Computed values

DFT (PBE) predicts that tetragonal YOCl (P4/nmm) (+1.5% biaxial strain in the (110) plane) has an ε$_{s}$ of 23.4.
DFT (PBE) predicts that Ca3SbPO8 (R3m) has a computed E$_{g}$ (direct) of 3.160 eV.